Calculated properties

DFT (r2SCAN) gives MoNi3 (Pmmn) (with the a axis shorter than b) (remark: not checked against measurements) a (ρ₀λ)_a, constant mean free path of 20.3 ×10⁻¹⁶ Ω m², a (ρ₀λ)_b, constant mean free path of 4.84 ×10⁻¹⁶ Ω m², a c-axis ρ₀λ figure of merit in the constant-mean-free-path approximation of 28.9 ×10⁻¹⁶ Ω m² and a (ρ₀λ)_avg, average over transport directions, constant mean free path of 10.3 ×10⁻¹⁶ Ω m². hybrid DFT (HSE06) gives K (Cmcm) (r2SCAN structure, axes a < b < c) (remark: in the main functional it relaxed into a higher symmetry) a (ρ₀λ)_a, constant mean free path of 23.0 ×10⁻¹⁶ Ω m², a (ρ₀λ)_b, constant mean free path of 23.0 ×10⁻¹⁶ Ω m², a c-axis ρ₀λ figure of merit in the constant-mean-free-path approximation of 23.0 ×10⁻¹⁶ Ω m² and a resistivity times electron mean free path (same λ for all states, from the directional mean of the conductivity) of 23.0 ×10⁻¹⁶ Ω m². hybrid DFT (HSE06) gives Chevrel-phase Mo6YS8 (R-3, no. 148) (r2SCAN structure) a (ρ₀λ)_a, constant mean free path of 108 ×10⁻¹⁶ Ω m², a c-axis ρ₀λ figure of merit in the constant-mean-free-path approximation of 22.6 ×10⁻¹⁶ Ω m² and a resistivity times electron mean free path (same λ for all states, from the directional mean of the conductivity) of 47.8 ×10⁻¹⁶ Ω m². LAK predicts that YAu2Si2 (I4/mmm) (r2SCAN structure) has a (ρ₀λ)_a, constant mean free path of 18.4 ×10⁻¹⁶ Ω m², a c-axis ρ₀λ figure of merit in the constant-mean-free-path approximation of 16.2 ×10⁻¹⁶ Ω m² and a resistivity times electron mean free path (same λ for all states, from the directional mean of the conductivity) of 17.6 ×10⁻¹⁶ Ω m². DFT-PBEsol gives tetragonal Rh2YB2C (I4/mmm, no. 139) (r2SCAN structure) a (ρ₀λ)_a, constant mean free path of 12.5 ×10⁻¹⁶ Ω m², a c-axis ρ₀λ figure of merit in the constant-mean-free-path approximation of 14.1 ×10⁻¹⁶ Ω m² and a resistivity times electron mean free path (same λ for all states, from the directional mean of the conductivity) of 13.0 ×10⁻¹⁶ Ω m². r2SCAN with spin–orbit coupling predicts that beta-LiSn (I41/amd) (r2SCAN structure) has a (ρ₀λ)_a, constant mean free path of 20.3 ×10⁻¹⁶ Ω m², a c-axis ρ₀λ figure of merit in the constant-mean-free-path approximation of 21.2 ×10⁻¹⁶ Ω m² and a resistivity times electron mean free path (same λ for all states, from the directional mean of the conductivity) of 20.6 ×10⁻¹⁶ Ω m². LAK gives IrIn2 (Fddd) (r2SCAN structure, axes a < b < c) a (ρ₀λ)_a, constant mean free path of 11.9 ×10⁻¹⁶ Ω m², a (ρ₀λ)_b, constant mean free path of 16.5 ×10⁻¹⁶ Ω m², a c-axis ρ₀λ figure of merit in the constant-mean-free-path approximation of 15.9 ×10⁻¹⁶ Ω m² and a resistivity times electron mean free path (same λ for all states, from the directional mean of the conductivity) of 14.5 ×10⁻¹⁶ Ω m². LAK gives hexagonal In3Sr (P63/mmc, no. 194) (r2SCAN structure) a (ρ₀λ)_a, constant mean free path of 17.1 ×10⁻¹⁶ Ω m², a c-axis ρ₀λ figure of merit in the constant-mean-free-path approximation of 10.1 ×10⁻¹⁶ Ω m² and a resistivity times electron mean free path (same λ for all states, from the directional mean of the conductivity) of 13.9 ×10⁻¹⁶ Ω m². DFT (r2SCAN) predicts that Ir3Ge7-type molybdenum antimonide (r2SCAN structure) has a ρ₀λ product (constant mean free path approximation) of 22.6 ×10⁻¹⁶ Ω m². DFT-PBEsol gives orthorhombic IrZrSi (Pnma, no. 62) (r2SCAN structure, axes b < a < c) a (ρ₀λ)_a, constant mean free path of 25.2 ×10⁻¹⁶ Ω m², a (ρ₀λ)_b, constant mean free path of 17.4 ×10⁻¹⁶ Ω m², a c-axis ρ₀λ figure of merit in the constant-mean-free-path approximation of 14.7 ×10⁻¹⁶ Ω m² and a resistivity times electron mean free path (same λ for all states, from the directional mean of the conductivity) of 18.1 ×10⁻¹⁶ Ω m². DFT (r2SCAN) predicts that hexagonal Sn3AuNa2 (P63/mmc, no. 194) (r2SCAN structure) has a (ρ₀λ)_a, constant mean free path of 70.4 ×10⁻¹⁶ Ω m², a c-axis ρ₀λ figure of merit in the constant-mean-free-path approximation of 76.9 ×10⁻¹⁶ Ω m² and a resistivity times electron mean free path (same λ for all states, from the directional mean of the conductivity) of 72.5 ×10⁻¹⁶ Ω m². DFT-PBEsol gives hexagonal Pd5Sr (P6/mmm, no. 191) (remark: not checked against measurements) a (ρ₀λ)_a, constant mean free path of 12.3 ×10⁻¹⁶ Ω m², a c-axis ρ₀λ figure of merit in the constant-mean-free-path approximation of 7.01 ×10⁻¹⁶ Ω m² and a (ρ₀λ)_avg, average over transport directions, constant mean free path of 9.81 ×10⁻¹⁶ Ω m². r2SCAN with spin–orbit coupling gives L12 Rh3Sc (r2SCAN structure) a ρ₀λ product (constant mean free path approximation) of 7.60 ×10⁻¹⁶ Ω m². DFT-PBEsol gives MoSi2-type CuHf2 (r2SCAN structure) a (ρ₀λ)_a, constant mean free path of 15.3 ×10⁻¹⁶ Ω m², a c-axis ρ₀λ figure of merit in the constant-mean-free-path approximation of 24.1 ×10⁻¹⁶ Ω m² and a resistivity times electron mean free path (same λ for all states, from the directional mean of the conductivity) of 17.4 ×10⁻¹⁶ Ω m². LAK gives rhombohedral Sn2Na5 (R-3m, no. 166) (r2SCAN structure) a (ρ₀λ)_a, constant mean free path of 30.9 ×10⁻¹⁶ Ω m², a c-axis ρ₀λ figure of merit in the constant-mean-free-path approximation of 49.7 ×10⁻¹⁶ Ω m² and a resistivity times electron mean free path (same λ for all states, from the directional mean of the conductivity) of 35.4 ×10⁻¹⁶ Ω m². DFT-PBEsol predicts that orthorhombic InNi2La (Pmma, no. 51) (r2SCAN structure, axes b < a < c) has a (ρ₀λ)_a, constant mean free path of 16.7 ×10⁻¹⁶ Ω m², a (ρ₀λ)_b, constant mean free path of 16.0 ×10⁻¹⁶ Ω m², a c-axis ρ₀λ figure of merit in the constant-mean-free-path approximation of 21.2 ×10⁻¹⁶ Ω m² and a resistivity times electron mean free path (same λ for all states, from the directional mean of the conductivity) of 17.7 ×10⁻¹⁶ Ω m².